Calculated properties

Crystal  Symmetry  System  Theory  Remark  Result
pristine (0001) face of the α polymorph of Al2O3  -  ordered monolayer of the thiol C8H18S (R-SH → RS* + H*, R = octyl, H* on a surface anion), 5.11 molecules per nm², 1 per cell  rev-vdW-DF2  this kind of calculation missed its lab check  d_SAM (top uncoated-surface atom to top adsorbate atom, excl. H) 11.4 angstrom
a parallel bilayer of SnSe2 on GaSe in AbbA AbC stacking  -  sites lettered from the bottom, anions in capitals, strained to a common lattice  rev-vdW-DF2  not checked against measurements; sensitive to the choice of valence shells  interlayer sliding energy relative to the AbbA BcA registry 74.49 meV per unit cell; van der Waals gap (distance between facing atomic planes) 3.803 angstrom
free-standing monolayer 1T-PtSe2  -  -  r2SCAN+rVV10+SOC  such values missed their lab check  valence band edge position relative to vacuum -5.75 eV
GaMe3 adsorbed on fluorinated bixbyite In2O3(111), with 10.1 F per nm²  -  coverage 0.56 per nm², intact  r2SCAN+rVV10  one of several forms of this termination; at best metastable, as a reacted form is lower in r2SCAN+rVV10; a bond of the surface opens  closest bonding distance of adsorbate C to surface In 2.56 angstrom; closest bonding distance of adsorbate Ga to surface F 2.03 angstrom; largest change in gallium-carbon bond length on adsorption 0.096 angstrom
H-transfer step from adsorbed Ru(OH)F4 to the Ru(0001) surface, Ru(OH)F4* → RuOF4* + H*  -  -  harmonic transition-state theory on RPBE//rev-vdW-DF2  -  log10(kf/s⁻¹) at 200 °C 4.6; log10(kf/s⁻¹) at 300 °C 6.1; log10(kf/s⁻¹) at 400 °C 7.2; log10 of the reverse reaction rate per site in s⁻¹ at unit coverages and 300 °C 4.9
atomic H adsorbed on bare cubic TaN(100), distorted  -  coverage 0.65 per nm²  r2SCAN+rVV10  this method missed its lab check; distant slab atoms move, so it may depend on the cell's size; the thin slab distorts; the surface is metastable, as it has a lower form  ΔE_ads (negative means binding) -2.89 eV; E_ads (vs. ½ H2) -0.56 eV
free-standing (100) slab of polar orthorhombic (Pca21) ZrO2 with 2 cation layers  -  polar axis c, with 2 × (O replaced by 2 F) on each face per 26 Å² cell  r2SCAN+rVV10  not checked against measurements  average bond length d of surface F atoms with 1 cation neighbor 1.90 angstrom; average Bader charge of surface F bonded to 1 cation -0.66 e; avg. bond length of surface F (CN = 2) 2.11 angstrom; mean Bader charge qB of μ_2-F at the surface -0.74 e; avg. bond length of surface O (CN = 3) 2.12 angstrom; mean Bader charge qB of μ_3-O at the surface -1.33 e
IrAl  Pm-3m  free-standing [110] nanowire (d = 0.98 nm), 24 atoms per repeat, as Al12Ir12  PBEsol on rescaled r2SCAN geometries  not checked against measurements  per-atom excess energy E_exc vs. bulk (0 K) 0.954 eV per atom; excess energy per unit nominal surface area at 0 K 2.81 J/m^2